DFT results

The (001) facet of C11b molybdenum disilicide (15.7 Å thick layer) was studied in DFT (r2SCAN), where its electron work function equals 4.60 eV. Experimentally, MoSi2 (I4/mmm) has a work function of 4.73 eV.
Within DFT (PBEsol), the (11-20) facet of TiCrSb₂ [P-3m1] (4.0 Å thick layer) is found to have an electron work function of 4.92 eV.
The (0001) facet of ScAu₃ [P6₃/mmc] (12.0 Å thick layer) was studied in DFT (PBE), where its electron work function equals 4.37 eV.
Within r2SCAN+D3(BJ), an isolated sheet of SnSTe [P3m1] (4-layer slab) is found to have an electron work function of 5.59 eV.
The (10-11) surface of Ir4Cd [R-3m] (9.5 Å film) was studied in DFT (r2SCAN), where its electron work function equals 4.84 eV.
Within hybrid DFT (HSE06), the (110) facet of PbSi₅ [C2/m] (11.6 Å thick layer) is found to have an electron work function of 5.10 eV.
The (10-10) facet of hexagonal sodium antimonide (9.3 Å thick layer) was studied in DFT-LDA, where its electron work function equals 3.34 eV.
The (101) surface of ZrSiSe [P4/nmm] (13.2 Å film) was studied in DFT-LDA, where its electron work function equals 5.29 eV.